First-principles data

## α-cristobalite SiO2 (101) with silanol number αOH = 4.9 nm⁻² (single silanols), S atom (in C2H7NSSb; bonded to H and Sb) of the adsorbed product of the step O-Sb(NMe2)2* + H2S → O-Sb(NMe2)(SH)* + HNMe2 (earlier: Sb(NMe2)3 binds at O-H and loses NMe2 as HNMe2), surface concentration Γ = 0.61 nm⁻²
r²SCAN ΔSCF on r²SCAN+rVV10 geometries results
remark: not checked against measurements; the product may have lower forms
initial-state S 2p3/2 chemical shift referenced to S bonded to 2 H atoms in the free H2S molecule: 0.26 eV